Simulation summary

| crystal | space group | system | method | calculated band gap [eV] |
|---|---|---|---|---|
| Ga5Co2Sr | Immm, orthorhombic | (100)-oriented surface, film 4.0 angstroms in thickness | HSE12 | 0.00 |